Calculated properties

| formula | symmetry | system | functional | remark | result |
|---|---|---|---|---|---|
| B2 CoAl | No. 221 | - | SCAN | - | density of states within about 0.2 eV of the Fermi level 0.379 states/eV per atom; mean Fermi velocity 3.017 10⁵ m/s |
| Zr5C2O3 | R-3m | - | WC | - | density of states within about 0.2 eV of the Fermi level 0.408 states/eV per atom |
| omega-phase Nb | - | - | RPBE | - | density of states within about 0.2 eV of the Fermi level 1.005 states/eV per atom; mean Fermi velocity 4.504 10⁵ m/s |
| CsGaRe2O6 | P4/mmm | -2% biaxial strain in the (001) plane | PBEsol | - | density of states within about 0.2 eV of the Fermi level 0.555 states/eV per atom; spin polarisation near the Fermi level -29.96 %; mean in-plane stress, positive in tension -8.550 GPa |
| Ni2SeS | P-6m2 | +3% uniaxial strain along [1-100] | vdW-DF-cx | - | density of states within about 0.2 eV of the Fermi level 0.644 states/eV per atom; mean Fermi velocity 3.567 10⁵ m/s |
| cubic IrAu | No. 221 | - | WC | - | density of states within about 0.2 eV of the Fermi level 1.596 states/eV per atom; largest spin moment on one atom 0.000 μB |
| hexagonal NbWSe4 | No. 187 | uniaxial strain ∥ [1-100]: -3% | GFN1-xTB (tight binding) | - | density of states within about 0.2 eV of the Fermi level 0.758 states/eV per atom; energy relative to the unstrained cell 5.699 meV/atom; uniaxial stress, positive in tension -3.358 GPa |
| tetragonal VAlN | No. 129 | - | optB86b-vdW | - | density of states within about 0.2 eV of the Fermi level 0.580 states/eV per atom |
| tetragonal Sn2CoZnS4 | No. 123 | constrained to the Pb2CoZnS4 lattice | PBEsol | - | density of states within about 0.2 eV of the Fermi level 0.576 states/eV per atom; spin polarisation near the Fermi level -74.23 % |
| hexagonal WReS4 | No. 187 | - | rev-vdW-DF2 | - | density of states within about 0.2 eV of the Fermi level 0.574 states/eV per atom; spin polarisation near the Fermi level 12.02 %; largest spin moment on one atom 0.314 μB |
| orthorhombic Pd2NiCd | No. 25 | constrained to the Pd2NiZn lattice | LDA | - | density of states within about 0.2 eV of the Fermi level 0.891 states/eV per atom; mean Fermi velocity 2.801 10⁵ m/s; spin polarisation near the Fermi level -22.53 %; largest spin moment on one atom 0.197 μB |
| monoclinic Zr2TiNiSi4 | No. 6 | uniaxial strain ∥ [010]: -1% | PW91 | - | density of states within about 0.2 eV of the Fermi level 0.513 states/eV per atom |
| Li4Ag2ZnGe | R3m | +1.5% uniaxial strain along [0001] | r²SCAN | - | density of states within about 0.2 eV of the Fermi level 0.249 states/eV per atom |
| monoclinic Ti4CN3 | No. 12 | uniaxial strain ∥ [100]: +1.6% | LAK | - | density of states within about 0.2 eV of the Fermi level 0.347 states/eV per atom |
| monoclinic MnFe4Co3 | No. 6 | uniaxial strain ∥ [001]: -1% | PBEsol | - | density of states within about 0.2 eV of the Fermi level 0.942 states/eV per atom; spin polarisation near the Fermi level 1.50 %; largest spin moment on one atom 2.528 μB; energy relative to the unstrained cell 1.410 meV/atom; uniaxial stress, positive in tension -3.524 GPa |
| tetragonal MoAl2 | No. 123 | biaxially strained by -1.5% in the (001) plane | PBE | - | density of states within about 0.2 eV of the Fermi level 0.500 states/eV per atom; mean Fermi velocity 4.386 10⁵ m/s; energy relative to the unstrained cell 5.325 meV/atom; mean in-plane stress, positive in tension -2.909 GPa |
| rhombohedral VNbCSi | No. 160 | biaxially strained by -1% in the (0001) plane | LDA | - | density of states within about 0.2 eV of the Fermi level 0.934 states/eV per atom; mean Fermi velocity 3.352 10⁵ m/s |
| ReMoS2Se2 | P3m1 | - | PBE | - | density of states within about 0.2 eV of the Fermi level 0.470 states/eV per atom |
| orthorhombic VS2 | No. 74 | - | PBE | - | density of states within about 0.2 eV of the Fermi level 0.318 states/eV per atom; spin polarisation near the Fermi level 92.93 %; largest spin moment on one atom 1.377 μB |
| orthorhombic VPtNi | No. 47 | biaxially strained by -3% in the (001) plane | PBEsol | - | density of states within about 0.2 eV of the Fermi level 0.734 states/eV per atom; energy relative to the unstrained cell 35.80 meV/atom; mean in-plane stress, positive in tension -15.43 GPa |
| monoclinic ZrNb5 | No. 10 | uniaxial strain ∥ [010]: +0.75% | PBE+SOC | - | density of states within about 0.2 eV of the Fermi level 1.509 states/eV per atom |
| tetragonal Ba2NbSnO6 | No. 123 | - | LDA | doubtful | density of states within about 0.2 eV of the Fermi level 0.121 states/eV per atom |
| tetragonal HfZr2N3 | No. 139 | - | PBEsol | - | density of states within about 0.2 eV of the Fermi level 0.308 states/eV per atom |
| monoclinic Ti2SiGe | No. 12 | biaxially strained by -2.4% in the (010) plane | PBE | - | density of states within about 0.2 eV of the Fermi level 0.508 states/eV per atom; energy relative to the unstrained cell 11.11 meV/atom; mean in-plane stress, positive in tension -4.928 GPa |